| crystal | space group | system | functional | result | experiment |
|---|---|---|---|---|---|
| Tl2MgNiAl14F48 | R3m | - | r2SCAN | shear modulus 53 GPa; Young's modulus 129 GPa | - |
| AlNb2O6 | P42/mnm | - | r2SCAN | net magnetic moment 0.00 μB per atom | - |
| WNiB2 | C2/m | - | r2SCAN | net magnetic moment 0.00 μB per atom | - |
| AlAs | P63mc | temperature: 300 | r2SCAN | lattice thermal conductivity along c at 300 K by the Boltzmann equation in r2SCAN 68.09 W/(m K) | AlAs (sphalerite, F-43m): thermal conductivity = 84 W/(m K) (300 K) |